Computed values

rev-vdW-DF2 on r2SCAN+rVV10 geometries predicts that the reaction Si-N + NH3 → Si-NH2 + H-N of one molecule with one Si-N bond in hydrogenated amorphous silicon carbonitride (SiCN:H) with 39% H (modelled as Si36N22C28H54) (at one 1.77 Å bond picked for a low transition state, with the attacked Si bonded to 3 N and 1 C, and the leaving N to 3 Si at angles of 118° and 122° to the bond) (remark: the same calculation in r2SCAN+rVV10 missed its lab check on reaction energies; the glass is a bond-switching model) has an energy of the product minus that of the free molecule plus the empty glass of -0.32 eV.
r2SCAN+rVV10//rev-vdW-DF2 predicts that the reaction AlBrCl(a) → AlBr(a) + Cl(a) on Al-terminated γ-TiAl(110) (remark: this method puts whole depositions too far uphill; the slab's lower magnetic state isn't used) has an energy of reaction with all species adsorbed separately of 0.29 eV.
rev-vdW-DF2 gives the reaction cyclo[CCHCH(O)CHCHCH]* + O* → cyclo[CCCH(O)CHCHCH]* + OH* on Mo(321) (remark: not checked against measurements) an energy of reaction with all species adsorbed separately of -0.12 eV.
RPBE//rev-vdW-DF2 gives CH₃CHNCH₃* → CH₃CNCH₃* + H* on Al/Ni-terminated NiAl(110) (remark: not checked against measurements) an energy of reaction with all species adsorbed separately of 0.37 eV.
optB88-vdW//r2SCAN+rVV10 gives the reaction Ru(tmm)(CO)3 → C7H5O3Ru* + H* (by C-H scission; Ru(tmm)(CO)3 = tricarbonyl(trimethylenemethane)ruthenium) at a full inhibitor layer of pyridine (bound by pyridine → C5H4N* + ½ H2; 4.7 per nm²), less one molecule per cell, on bare W(110) (1.48 nm² cell) (remark: not checked against measurements; the inhibitors move aside, over an unknown barrier) a reaction energy from the separated reactants to the adsorbed products of -0.83 eV.
rev-vdW-DF2 predicts that AlH₃F* + RuOF₃* → RuHOF₃* + AlH₂F* on Ru(0001) (remark: this method puts whole depositions too far uphill) has an energy of reaction with all species adsorbed separately of 0.44 eV.
r2SCAN on r2SCAN+rVV10 geometries gives the reaction P=O + H2O → P(OH)-OH of one molecule with one P=O bond in Si₃₂P₄O₇₄ supercell representing PSG with Si/P = 8 (at a 1.45 Å bond chosen as representative, where the P under attack has four O neighbors at 1.45, 1.55, 1.55 and 1.59 Å and the O of the double bond is bonded to 1 P) (remark: the same calculation in r2SCAN+rVV10 missed its lab check on reaction energies; the glass is a bond-switching model) an energy of the product minus that of the free molecule plus the empty glass of 0.61 eV.
r2SCAN+rVV10 predicts that the reaction HfCl4 → HfCl3* + Cl* at a full inhibitor layer of acetic acid (bound by AcOH + OH* → C2H3O2* + H2O; 5.7 per nm²) on wurtzite CoO(0001) with 5.7 bridging OH per nm² (a model of native cobalt oxide) (lateral cell area: 1.40 nm²) (remark: not checked against measurements; in the adsorbed product the ligand only bridges to the surface) has a reaction energy from the separated reactants to the adsorbed products of 0.03 eV.
rev-vdW-DF2//r2SCAN+rVV10 predicts that the reaction CH3* + H* → CH4(g) (recombinative desorption) at two bonded surface atoms (Ga-CH3 and N-H) on otherwise clean In₀.₂₅Ga₀.₇₅N(101̄0) surface (1.39 nm² slab cell) (remark: not checked against measurements; one random arrangement of the alloy) has a net reaction energy to the desorbed, separated products of 1.44 eV, a ΔEr to the adsorbed product state, prior to desorption of 1.24 eV and a product desorption energy of 0.19 eV.
HSE06-D3(BJ)//r2SCAN+rVV10 predicts that the reaction [C2H3O2]* + MoF6 → F* + [C2H3O2]MoF5 at a full inhibitor layer of acetic acid (bound by AcOH + OH* → C2H3O2* + H2O; 3.4 per nm²) on amorphous SiO2 with 4.1 OH per nm² (1.45 nm² cell) (remark: not checked against measurements; one patch of a glass that a learned potential made; the slab has a lower form) has a reaction energy from the separated reactants to the adsorbed products of -0.72 eV.
optB88-vdW//rev-vdW-DF2 predicts that the elementary step *Al(acac)Cl → *Al(acac) + *Cl on the Al/Co termination of CoAl(110) (acac: acetylacetonate) (remark: this method puts whole depositions too far uphill; the program warned about an electronic state) has an energy of reaction with all species adsorbed separately of 0.16 eV.
rev-vdW-DF2 gives the reaction Ir(acac)2* → Ir(acac)* + acac* on Al/Ir-terminated IrAl(110) (acac: acetylacetonate) (remark: this method puts whole depositions too far uphill) an energy of reaction with all species adsorbed separately of -0.31 eV.
r2SCAN+rVV10//rev-vdW-DF2 gives the reaction CH3CHC* → CH2CHC* + H* on Co(0001) (remark: not checked against measurements) an energy of reaction with all species adsorbed separately of -0.16 eV.
r2SCAN+rVV10//rev-vdW-DF2 predicts that the formation of one Al adatom and one surface-bound acac ligand from Al(acac) adsorbed on Rh(111) (acac: acetylacetonate) (remark: this method puts whole depositions too far uphill; the slab's lower magnetic state isn't used) has an energy of reaction with all species adsorbed separately of 1.13 eV.
r2SCAN+rVV10//rev-vdW-DF2 predicts that SiBrCl₂* → SiBrCl* + Cl* on the Si-terminated Mo₃Si(110) surface (remark: not checked against measurements) has an energy of reaction with all species adsorbed separately of 0.10 eV.
r2SCAN on r2SCAN+rVV10 geometries gives the reaction Zr-O + HF → Zr-F + H-O of one molecule with one Zr-O bond in amorphous Zr₂Al₂O₇ network (lowest among the bonds of this kind examined) (remark: the same calculation in r2SCAN+rVV10 missed its lab check on reaction energies; a learned potential made the glass; the search is unsure in glasses with a metal) an energy of the product minus that of the free molecule plus the empty glass of -1.32 eV.